Formula  Symmetry  Case  Functional  Remark  Slope of the formation energy with tensile biaxial strain in the (001) plane (charge +1, Fermi level at the valence band top) [meV/%]  Slope of the formation energy with tensile strain under uniaxial stress along [100] (charge +1, Fermi level at the valence band top) [meV/%]
β-gallium sesquioxide  C2/m  Zn-Ge pair (Zn_Ga–Ge_Ga), most favourable atomic arrangement for each defect charge  HSE06  the supercell may bias an open shell's anisotropy; not checked against measurements  -93  -48